We ran DFT-r2SCAN on monoclinic Al2Ga2N3As (space group Cm, No. 8) and found that its density of states within about 0.4 eV of the Fermi energy is 0.036 states/eV per atom, its highest Γ-point phonon frequency of the simulation cell is 620.4 1/cm and its energy of mixing ΔE_mix (reference states: Ga4N3As and Al4N3As, both in space group Cm) is -29.41 meV/atom.

When tetragonal PtAu (space group P4/nmm, No. 129) (SL with (m, n) = (2, 2)) is calculated with DFT (LDA), the density of states within about 0.4 eV of the Fermi energy is 0.893 states/eV per atom.

We ran DFT-HSE06 on tetragonal TaNbCo4Al6 (space group I4/mmm, No. 139) and found that its density of states within about 0.4 eV of the Fermi energy is 0.313 states/eV per atom.

When rhombohedral RuZr (space group R-3m, No. 166) is calculated with DFT-r2SCAN, the density of states within about 0.4 eV of the Fermi energy is 0.310 states/eV per atom, the arithmetic mean of the Voigt and Reuss shear moduli is 89.67 GPa, the Hill Young's modulus E_H is 233.0 GPa, the elastic stiffness coefficient c11 is 306.5 GPa, the elastic stiffness coefficient c12 is 126.6 GPa and the elastic stiffness coefficient c13 is 147.1 GPa.

We ran mBEEF on monoclinic Ba3La3AlGa2Si3 (space group C2, No. 5) (cell parameters taken from Ca3La3AlGa2Si3) and found that its density of states within about 0.4 eV of the Fermi energy is 0.521 states/eV per atom.

When cubic RuSn (space group Pm-3m, No. 221) is calculated with DFT-PBEsol (remark: doubtful), the density of states within about 0.4 eV of the Fermi energy is 0.432 states/eV per atom.

We ran DFT-PBEsol on Mn2Co4In5Ga (space group I4/mmm) and found that its density of states within about 0.4 eV of the Fermi energy is 0.730 states/eV per atom, its electron spin polarization in an energy window around E_F is -9.23 %, its arithmetic mean of the Voigt and Reuss shear moduli is 58.89 GPa, its Hill Young's modulus E_H is 153.0 GPa, its highest Γ-point phonon frequency of the simulation cell is 255.4 1/cm and its largest local magnetic moment (spin contribution) is 3.047 Bohr magnetons.

When β-Ti3Au is calculated with HISS, the density of states within about 0.4 eV of the Fermi energy is 0.626 states/eV per atom.

When orthorhombic Ba3CaIr2Ag2N2 (space group Fmmm, No. 69) is calculated with DFT-HSE06, the density of states within about 0.4 eV of the Fermi energy is 0.340 states/eV per atom, the highest Γ-point phonon frequency of the simulation cell is 826.4 1/cm and the energy of mixing ΔE_mix (reference states: Ba2IrAgN and Ca2IrAgN, both in space group P4/mmm) is 41.95 meV/atom.

When cubic RhSn2 (space group Fm-3m, No. 225) is calculated with r2SCAN-L (remark: doubtful), the density of states within about 0.4 eV of the Fermi energy is 0.440 states/eV per atom.

When CuAl2-type FeSn2 is calculated with vdW-DF-C09 (remark: not the ground state), the density of states within about 0.4 eV of the Fermi energy is 0.674 states/eV per atom, the electron spin polarization in an energy window around E_F is -29.42 % and the largest local magnetic moment (spin contribution) is 1.904 Bohr magnetons. When FeSn2 (I4/mcm) is measured, the ordered moment is 1.64 μB (C16 (CuAl2 type), for Fe, 5 K).

We ran rev-vdW-DF2 on tetragonal TiNbZr4Zn6 (space group I4/mmm, No. 139) and found that its density of states within about 0.4 eV of the Fermi energy is 0.703 states/eV per atom.

When tetragonal Zr3ZnIn2 (space group P4/mmm, No. 123) is calculated with HSE03, the density of states within about 0.4 eV of the Fermi energy is 0.620 states/eV per atom.

We ran TASK on orthorhombic Ti3P4 (space group Pnma, No. 62) and found that its density of states within about 0.4 eV of the Fermi energy is 0.386 states/eV per atom.

When orthorhombic NbCrMo (space group Imma, No. 74) is calculated with DFT-HSE06, the density of states within about 0.4 eV of the Fermi energy is 0.681 states/eV per atom, the highest Γ-point phonon frequency of the simulation cell is 380.1 1/cm and the energy of mixing ΔE_mix (reference states: NbCr2 and NbMo2, both in space group Fd-3m) is 20.92 meV/atom.

We ran AM05 on hexagonal TaN (space group P63/mmc, No. 194) and found that its density of states within about 0.4 eV of the Fermi energy is 0.180 states/eV per atom.